Task: estimate the TASK result for an O vacancy with added H near the interface of amorphous Al2O3 on amorphous InGa3Zn2O8 (2.0 Å into the amorphous Al2O3 from interface 1) (remark: one site in one model; the passivant doesn't stay bonded at the defect; includes a wider rearrangement of the stack; an unsure charge correction; the same calculation in HSE06 missed its lab check).
Answer: trap energy E_T − E_V for the +3/+1 transition, with respect to the a-InGa₃Zn₂O₈ valence band 2.30 eV

Task: estimate the r2SCAN result for near-interface oxygen vacancy in a-HfO₂/a-InGa₃Zn₂O₈ (0.1 Å into the amorphous HfO2 from interface 2) (remark: one site in one model; one charge is only metastable; the defect moves or rebonds away from this site; a lower structure may be missing; the same calculation in HSE06 missed its lab check).
Answer: trap energy E_T − E_V for the +2/+1 transition, with respect to the a-InGa₃Zn₂O₈ valence band 3.52 eV and trap energy E_T − E_V for the +2/0 transition, with respect to the a-InGa₃Zn₂O₈ valence band 2.63 eV